Simulation summary

formula & case & functional & remark & result \\
\hline
reaction Co(NH$_{2}$)$_{2}$(g) + e⁻ → Co(NH$_{2}$)⁺(g) + NH$_{2}$⁻(g) + e⁻ & - & CCSD(T)//ωB97X-D3(BJ) & not checked against measurements & 0 K thermochemical limit for the reaction 10.24 eV \\
the 180° domain wall on (10-10) in wurtzite Al0.500Mg0.250Ti0.250N & the zigzag inversion boundary IDB*, one random arrangement of 216 sites & r²SCAN+rVV10 & - & a$_{single}$-domain 3.234 Å; c (single domain) 4.982 Å \\